Ca5Fe6O14 [R-3, rhombohedral] by r2SCAN -> stabilisation energy of the lowest-energy order found (collinear or non-collinear) with respect to the candidate's own magnetic order 15.0 meV per magnetic atom, noncollinear stabilization energy with the crystal structure held fixed 20.4 meV per magnetic atom, angle between the closest noncollinear magnetic moments 120 degrees, energy gain of noncollinear order over the lowest collinear state 15.0 meV per magnetic atom, energy gain of noncoplanar order over the lowest coplanar or collinear state 0.0 meV per magnetic atom, E_FM − E_min (minimum over collinear and non-collinear orders) 190 meV per magnetic atom